Calculated properties

1. orthorhombic SiAs2 in Pbam, electrons: HSE06+SOC Seebeck coefficient (1e+18 cm⁻³ doping, 600 K) -596 μV/K, Seebeck coefficient (1e+19 cm⁻³ doping, 600 K) -401 μV/K, Seebeck coefficient (1e+20 cm⁻³ doping, 600 K) -225 μV/K, Seebeck coefficient (1e+21 cm⁻³ doping, 600 K) -104 μV/K
2. Ba2ZrSnO6 in Fm-3m, at 600 K: r2SCAN meta-GGA 100 × F_cubic/F_harmonic at classical thermal displacements 20, % of heat-carrying phonon scattering from 4ph processes 20, percentage of κ_lat carried by phonon coherences 12